Computed values

Formula; System; Method; Remark; Result
reaction MoCp(CO)* → Mo(Cp)* + CO* on Mo(321); -; harmonic transition-state theory on optB88-vdW//rev-vdW-DF2; "the same calculation in rev-vdW-DF2 missed its lab check on barriers; the barrier may be far too high, as the path may not begin at the reactant's lowest pose"; "log10 of the forward rate constant in s⁻¹ (200 °C) 4.2; log10 of the forward rate constant in s⁻¹ (300 °C) 5.6; log10 of the forward rate constant in s⁻¹ (400 °C) 6.7; log10 of the backward rate constant in s⁻¹ (300 °C, per site at unit coverages) 10.2"
the reaction Ni(cyclo[CCHCHCHCH])* → Ni* + cyclo[CCHCHCHCH]* on Ni-terminated δ-Ni2Si(100) (axes b < a < c); -; harmonic transition-state theory on r2SCAN+rVV10//rev-vdW-DF2; "the same calculation in rev-vdW-DF2 missed its lab check on barriers; the saddle has no imaginary mode on a rigid slab"; "log10 of the forward rate constant in s⁻¹ (200 °C) 4.0; log10 of the forward rate constant in s⁻¹ (300 °C) 5.4; log10 of the forward rate constant in s⁻¹ (400 °C) 6.5; log10 of the backward rate constant in s⁻¹ (300 °C, per site at unit coverages) 9.7"
bond scission of adsorbed SiF(CH3)2 that gives Si(CH3)2* and F* on tungsten (110); -; harmonic transition-state theory on r2SCAN+rVV10//rev-vdW-DF2; the same calculation in rev-vdW-DF2 missed its lab check on barriers; "log10 of the forward rate constant in s⁻¹ (200 °C) 7.9; log10 of the forward rate constant in s⁻¹ (300 °C) 8.8; log10 of the forward rate constant in s⁻¹ (400 °C) 9.5; log10 of the backward rate constant in s⁻¹ (300 °C, per site at unit coverages) 8.7"
elementary step SiF3CH3* + * → CH3* + SiF3* on Ir(111); -; harmonic transition-state theory on rev-vdW-DF2; "this method missed its lab check on barriers; a much lower path may exist; DFT didn't follow the whole path"; "log10 of the forward rate constant in s⁻¹ (200 °C) -0.8; log10 of the forward rate constant in s⁻¹ (300 °C) 1.3; log10 of the forward rate constant in s⁻¹ (400 °C) 2.8; log10 of the backward rate constant in s⁻¹ (300 °C, per site at unit coverages) -4.9; log10 of the reaction probability per collision from the gas (300 °C) -11.8"
reaction Ru(PhEt)(chd)* → Ru(cyclo[C(CHCH3)CHCHCHCHCH])(chd)* + H* on Ru(0001) precovered with 7.5 O per nm²; 1.59 nm² cell, PhEt: ethylbenzene, chd: 1,3-cyclohexadiene; harmonic transition-state theory on optB88-vdW//rev-vdW-DF2; "the same calculation in rev-vdW-DF2 missed its lab check on clean surfaces' barriers; may be too fast, as any rise to the separated fragments isn't counted"; "log10 of the forward rate constant in s⁻¹ (200 °C) 8.9; log10 of the forward rate constant in s⁻¹ (300 °C) 9.6; log10 of the forward rate constant in s⁻¹ (400 °C) 10.0"
the reaction CH2CH* → C2H2* + H* on Al/Ir-terminated IrAl(110); -; harmonic transition-state theory on RPBE//rev-vdW-DF2; -; "log10 of the forward rate constant in s⁻¹ (200 °C) 8.0; log10 of the forward rate constant in s⁻¹ (300 °C) 8.9; log10 of the forward rate constant in s⁻¹ (400 °C) 9.5; log10 of the backward rate constant in s⁻¹ (300 °C, per site at unit coverages) 3.5"
formation of MoF2* and N* from MoNF2* on the Mo/N-terminated β-Mo2N(001) slab; -; harmonic transition-state theory on rev-vdW-DF2; "this method missed its lab check on barriers; the saddle has no imaginary mode on a rigid slab; the barrier may be too low, as DFT didn't follow the whole path"; "log10 of the forward rate constant in s⁻¹ (200 °C) 0.9; log10 of the forward rate constant in s⁻¹ (300 °C) 3.1; log10 of the forward rate constant in s⁻¹ (400 °C) 4.6; log10 of the backward rate constant in s⁻¹ (300 °C, per site at unit coverages) 2.5"
surface reaction SiH3(ads) → SiH2(ads) + H(ads) on C49-TiSi2(021) with Si termination (lattice parameters a < c < b); -; harmonic transition-state theory on RPBE//rev-vdW-DF2; -; "log10 of the forward rate constant in s⁻¹ (200 °C) 7.4; log10 of the forward rate constant in s⁻¹ (300 °C) 8.4; log10 of the forward rate constant in s⁻¹ (400 °C) 9.1; log10 of the backward rate constant in s⁻¹ (300 °C, per site at unit coverages) 8.7"